First-principles data

According to DD-PBE0 on HSE06 geometries, nitrogen replacing oxygen (NO) in rutile SnO₂ [P4₂/mnm, No. 136] (charge 0, spin 1/2, about C2v symmetry, nucleus: Sn with 5 O at 2.05 to 2.08 Å and 1 N at 2.11 Å, 2.11 Å from the atom with the most spin, mean of 2 alike) (remark: the isotropic part lacks core polarization) has an isotropic ¹¹⁹Sn hyperfine coupling constant A_iso of 345 MHz and an axial component b of the tin-119 hyperfine tensor (A∥ = A_iso + 2b) of 9.97 MHz.